A surface In atom (bonded to 5 O, and to O of the adsorbate; 1.4 Å below the adsorbate-free surface's top heavy atom; one of 2 alike) beside the adsorbed product of the step OH* + EtOH → OEt* + H2O on In2O3(111) (bixbyite, hydroxylated, bridging OH: 3.4 nm⁻²) (adsorbed at an areal density of 0.56/nm²) was studied in r2SCAN+rVV10 (remark: the product may have lower forms), where its distance from In to its nearest bonded O neighbour equals 2.16 Å, its longest In-O bond distance equals 2.29 Å and its length of the In-O bond to the adsorbed species equals 2.28 Å.